First-principles data

Formula & Symmetry & Case & Method & Remark & Result \\
\hline
Gd-doped, O-deficient tetragonal Hf$_{0.5}$Zr$_{0.5}$O$_{2}$ (P42/nmc) with Gd on 6.25% of cation sites and compensating vacancies on 1.56% of O sites & - & in-plane cell vectors of the polar phase's (001) plane scaled by -2% biaxial strain, own orientation of lowest energy, one special quasi-random Hf$_{15}$Zr$_{15}$Gd$_{2}$O$_{63}$ cell & r2SCAN+rVV10 & - & V per cation 33.27 Å3; average in-plane normal stress, (σ$_{1}$ + σ$_{2}$)/2, tension positive -4.3 GPa \\
Ag & Fm-3m & free-standing 0.47 nm diameter [111] nanowire, 7 atoms per repeat, 300 K, current along the wire & PBEsol on rescaled r2SCAN geometries & not checked against measurements; very sensitive to the Fermi level; run without spin, though it may be magnetic & ballistic Landauer conductance 1.96 G₀; ballistic electrical conductance divided by cross-section area 0.913 ×10¹⁵ S/m²; (G$_{bal}$/A)/(G$_{bal}$/A)_bulk 1.04; conductivity relative to bulk at the same constant relaxation time 0.216 \\
adsorbate-free monoclinic WO$_{3}$(001) surface & - & ordered monolayer of the carboxylic acid C12H24O3 (R-COOH → RCOO* + H*, R = 11-hydroxyundecyl, H* on a surface anion), surface density 1.84 molecules per nm², 1 in each cell & BEEF-vdW on rev-vdW-DF2 geometries & not checked against measurements; protons moved, so the layer isn't quite the equation's product & per-molecule reaction energy ΔE$_{r}$ (from the uncoated surface and gaseous reactant, ΔE$_{r}$ < 0 favorable) -1.60 eV \\
amorphous In-Ga-Zn-O (In:Ga:Zn = 5:1:3) & - & Zn atom (neighbours O at 1.93, 1.95, 1.98 and 2.06 Å; nearest metal Zn at 2.88 Å), defect-free, melt-quenched sample 3 & LAK ΔSCF on r2SCAN geometries & not checked against measurements; a learned potential made the glass & zinc 2p core-level binding energy minus its mean value in the film without defects -0.05 eV \\
Ti5Si3 & P63/mcm & interstitial O & r²SCAN & - & relaxation volume in a 192-site supercell -2.8 Å3; d$_{min}$(defect–Ti) 2.19 Å \\
low-k organosilicate glass (SiCOH) with a 1:3 CH3:Si ratio (Si$_{30}$C$_{10}$O$_{55}$H$_{30}$ supercell) & - & one HF molecule, most stable location in one simulation box, center-to-nearest-atom distance in undisturbed glass: 2.65 Å, shortest contact: H···O 1.70 Å & r2SCAN+rVV10 & not checked against measurements; the glass is a bond-switching model & solution energy E$_{sol}$ (gas-phase reference, negative = bound) -0.55 eV; zero-point energy (ZPE) contribution to the energy of solution 0.07 eV \\
amorphous In-Zn-O with In:Zn = 1:1 & - & Zn atom (bonded to 4 O; 2.32 Å from the defect) at interstitial H (charge +1; as a hydroxyl; nearest metals Zn at 2.3 Å, Zn at 2.5 Å, In at 2.7 Å, Zn at 2.7 Å and In at 2.9 Å) & r²SCAN & such values missed their lab check; a learned potential made the glass; includes a lasting rearrangement of the glass & ⁶⁷Zn C_Q 24.4 MHz; η$_{Q}$ 0.50 \\
A-La$_{2}$O$_{3}$ & - & substitutional Mn impurity at the La site, total magnetic moment 2 μB for q = +2 and 3 μB for q = +1 & HSE & one charge is never the lowest (negative U); the carrier changes its orbital on the way; such barriers missed their lab check, and real ones can be far lower & ΔE$_{b}$ for e⁻ capture (Marcus), initial charge state +2 0.80 eV \\
amorphous Ga-Zn-O with Ga:Zn = 1:1 & - & O atom (bonded to 2 Ga and 2 Zn; 3.02 Å from the defect) at interstitial H (charge -1; as a hydroxyl; nearest metals Ga at 2.4 Å, Zn at 2.4 Å, Zn at 2.7 Å, Zn at 3.1 Å and Zn at 3.2 Å) & r²SCAN & not checked against measurements; a learned potential made the glass; metals trap two of the electrons, and in HSE06 such forms are almost never as stable as charge +1; includes a lasting rearrangement of the glass; without the cell's charged background, about 0.2 eV higher per unit of positive charge; with the core hole its sign may differ & O 1s BE shift (initial state only) vs. mean O BE of the defect-free film 0.04 eV; initial-state O 1s core-level shift (CLS) from the same atom's binding energy in the pristine structure -0.10 eV \\
β-phase Si$_{3}$N$_{4}$(0001) with surface group densities of 6.0 nm⁻² (NH$_{2}$) and 6.0 nm⁻² (NH) & - & reaction N-H* + Ti(OiPr)4 → N-Ti(OiPr)3* + iPrOH (first ligand exchange), surface supercell of 1.50 nm² & r2SCAN+rVV10 & - & r(Ti-N), bond formed, in the product geometry 1.91 Å \\
Al$_{7}$BN$_{8}$ & Cm, No. 8 & substitutional Ga impurity at the Al site, ordered compound, not a random alloy, Wyckoff site 4b, 4 × N at d$_{avg}$ = 1.90 Å & r²SCAN & may be far off, from a poor partition & Bader charge of the Ga atom in charge state +2 1.66 e; Bader charge of the Ga atom in charge state +1 1.67 e; Bader charge of the Ga atom in charge state 0 1.64 e \\
H-terminated 4H-SiC(000$\bar{1}$) with bilayer steps & - & reaction H* + H* → H2(g) (recombinative desorption) at two neighbouring atoms of a step's edge (Si-H and Si-H), surface supercell of 2.62 nm² & r2SCAN+rVV10 & not checked against measurements; a structure isn't fully relaxed; its electronic state is in doubt & ΔE$_{rxn}$ (separated products) 3.12 eV; desorption energy of the gas-phase product 0.03 eV \\